Computed values

1. CoPt2 (space group #139), (110) face, film 3.8 angstroms in thickness: MEAM (force field) specific surface energy 2.29 J m-2
2. LaIrGe (space group #194), (11-20) face, film 6.4 angstroms in thickness: HISS (remark: doubtful: it includes the strain energy of another functional's geometry) specific surface energy 1.43 J m-2
3. LaZnSi (space group #187), (11-20) face, film 23.0 angstroms in thickness: HSE06 (remark: doubtful: it includes the strain energy of another functional's geometry) specific surface energy 1.35 J m-2
4. Pd5Sn (space group C2/m), (100) surface, 8.3 Å film: PET-OMat-S (machine-learned potential) specific surface energy 1.39 J m-2
5. HfMoN (space group #129), (100) face, film 9.5 angstroms in thickness: MACE-MPA-0 (machine-learned potential) specific surface energy 2.58 J m-2
6. Mn3Ga4 (space group R-3m), (10-11) surface, 10.6 Å film: PET-OMat-S (machine-learned potential) specific surface energy 1.29 J m-2
7. MnP-type PdGe, (110) face, film 6.1 angstroms in thickness: r2SCAN specific surface energy 1.27 J m-2
8. V7Co6 (space group #166), (10-11) face, film 11.9 angstroms in thickness: r2SCAN specific surface energy 3.27 J m-2
9. GaAlNAs (space group P2221), (110) surface, 10.7 Å film: HSE06 (remark: doubtful: it includes the strain energy of another functional's geometry) specific surface energy 0.30 J m-2
10. Ti2Fe3Sb2 (space group #160), (11-20) face, film 8.3 angstroms in thickness: MACE-MPA-0 (machine-learned potential) specific surface energy 1.42 J m-2
11. Ag2CdSiSe2Te2 (space group #42), (110) face, film 12.1 angstroms in thickness: r2SCAN (remark: doubtful: the cells may differ in a second way, such as a distortion that only some of them made, so their differences needn't come from the stated change) specific surface energy 0.45 J m-2
12. Tl2HgBr4 (space group #12), (001) face, film 7.7 angstroms in thickness: r2SCAN specific surface energy 0.07 J m-2